Computed values

At the rev-vdW-DF2 level, BNB_ads on iridium (211) shows a closest B(ads)–Ir(surf) contact of 2.06 angstrom, a closest N(ads)–Ir(surf) contact of 2.31 angstrom and a largest B-N bond length inside the adsorbate of 1.43 angstrom.